Task: estimate the r2SCAN+rVV10 result for a surface O atom (bonded to 3 Mo, and to W of the adsorbate; level with the adsorbate-free surface's top heavy atom; one of 2 alike) beside reacted WCl5 (split into Cl4W (on Mo and O) and Cl (on Mo)) on Mo(110), with half a layer of O in threefold hollows (2×1) (coverage 0.89 per nm²) (remark: other products may be lower).
Answer: minimum bond distance r_min(O–Mo) 2.05 angstrom, longest O–Mo bond length 2.11 angstrom and O–W(ads) bond length 2.11 angstrom